Calculated properties

bare Ir(111), surface Ir atom (bonded to 9 Ir, and to O of the adsorbate; 0.1 Å above the adsorbate-free surface's top heavy atom; one of 3 alike) beside intact adsorbed RuO4, coverage 0.98 per nm²
functional: r2SCAN+rVV10
remark: at best metastable, as a reacted form is lower
smallest bond length d(Ir–Ir): 2.71 angstrom
largest bonded Ir–Ir distance: 2.78 angstrom
bond length between surface Ir and adsorbate O: 1.90 angstrom